First-principles data

With PET-OMat-S (machine-learned potential), we obtain for a (11$\bar{2}$0) slab of scandium indium nitride ScInN$_{2}$ (R$\bar{3}$m, No. 166) (film thickness 9.8 Å) a surface energy σ of 1.86 J/m^2.

When CeO2 (Fm-3m) is measured, the mean surface energy is 0.86 J/m² (surface enthalpy, hydrated surface, averaged over facets, calorimetry on nanoparticles). Calculations on a (001) slab of ceria (CeO$_{2}$) (I4$_{1}$/amd, No. 141) (film thickness 5.9 Å) with revTPSS (remark: doubtful: it includes the strain energy of another functional's geometry) yield a surface energy σ of 0.79 J/m^2.

Calculations on rutile hafnium oxide(100) (P4$_{2}$/mnm, No. 136) (film thickness 7.3 Å) with MACE-MPA-0 (machine-learned potential) yield a surface energy σ of 1.13 J/m^2.

With PBE, we obtain for the (010) surface of monoclinic Li2ZrO3 (C2/c) (4.5 Å film) a surface energy σ of 2.55 J/m^2.